DFT results

Calculations on GaAlSb2 (Pmm2) with PET-OMAD-S (machine-learned potential) yield an energy of formation of -0.12 eV per atom.
Calculations on CuAuIn2Te4 (I-4) with SevenNet-0 (machine-learned potential) yield an energy of formation of -0.29 eV per atom.
Calculations on SrIn2P2 (R-3m) with PET-OMat-S (machine-learned potential) yield a shear modulus (Hill average) of 27.83 GPa, a Young's modulus (Hill average) of 70.43 GPa, an elastic constant C11 of 97.39 GPa, an elastic constant C12 of 21.56 GPa, an elastic constant C13 of 29.79 GPa and an elastic constant C33 of 93.03 GPa.
Calculations on BaSrCaWO6 (F-43m) (on the lattice of BaSrCaSeO6) with HSE06+BSE yield a binding energy of the lowest direct exciton of 1.080 eV, an energy of the lowest bright exciton of 3.917 eV and a refractive index at 589 nm with excitons of 2.150.
Calculations on SnSiO4 (Cmmm) (-1.5% biaxial strain in the (001) plane) with GW (G₀W₀@r2SCAN) yield a calculated band gap of 4.98 eV.
Calculations on half-Heusler LiCdAs with HSEsol yield a calculated band gap of 0.68 eV.
With hybrid DFT (HSE06), we obtain for CaAg2Te2 (P-3m1) a calculated smallest direct gap of 1.789 eV and a hole mass (harmonic mean over directions) of 0.277 m_e.
Calculations on Ce3FeN (Pm-3m) with MACE-MPA-0 (machine-learned potential) (remark: not the ground state; without LO-TO splitting) yield a top optical phonon of 344 cm⁻¹.